Simulation summary

formula & space group & system & method & remark & result \\
\hline
CuZr & Pm-3m & +1.5% biaxial strain in the (111) plane & DFT-PBE & - & N(E) within ~0.2 eV of E$_F$ 1.444 states/eV per atom; average electron speed at the Fermi level 2.775 10⁵ m/s; strain-induced change in total energy 4.336 meV/atom; mean in-plane stress σ$_∥$ (positive = tensile) 2.676 GPa \\
B2 WMo & Pm-3m & - & DFT (r2SCAN) & - & N(E) within ~0.2 eV of E$_F$ 0.485 states/eV per atom \\
ordered Ni$_3$Ge$_{0.5}$Si$_{0.5}$ & P4/mmm & +2% uniaxial strain along [001], other dimensions held & DFT-PBE & doubtful & N(E) within ~0.2 eV of E$_F$ 0.499 states/eV per atom \\
Sb$_2$S$_2$Te & I4/mmm & at 4.5 GPa & PBE+D3(BJ) & doubtful & N(E) within ~0.2 eV of E$_F$ 0.108 states/eV per atom \\